At the MACE-MPA-0 (machine-learned potential) level, monoclinic ordered Mg<sub>0.5</sub>Cd<sub>0.25</sub>Zn<sub>0.25</sub>O [Pm] (-0.8% isotropic strain within the (001) plane) shows a strain energy per atom of 0.759 meV atom⁻¹ and an average of the two in-plane principal stresses (tension taken as positive) of -1.147 GPa.
According to rev-vdW-DF2, tetragonal copper tin oxide CuSn<sub>3</sub>O<sub>4</sub> [P4mm] (+3% isotropic strain within the (100) plane) (remark: doubtful) has a strain energy per atom of 4.311 meV atom⁻¹.